First-principles data

crystal & symmetry & system & method & remark & result \\
\hline
zirconium pyrophosphate & Pnnm, No. 58 & Nb-on-Zr substitution (Nb(Zr)) & r2SCAN with HSE06 band edges & The perfect crystal gains by a distortion that a defect or a carrier set off in another calculation, so it is probably unstable at 0 K, and these numbers are for the undistorted form & zero-phonon line for hole capture in charge state 0 3.91 eV; relaxation energy for hole capture in charge state 0 1.15 eV; average vibrational quantum for hole capture by a center of charge 0 111 meV; classical activation energy for non-radiative capture of a hole by the defect with charge 0 1.66 eV; emission peak energy for radiative hole capture in charge state 0 2.76 eV; FWHM at 300 K of the luminescence from hole capture by a centre of charge 0 0.85 eV \\
PtCuZn & Imm2, No. 44 & - & r2SCAN & - & electric field gradient (EFG) V_zz at platinum nuclei -18.6 ×10²¹ V/m²; η of the EFG at Pt 0.39 \\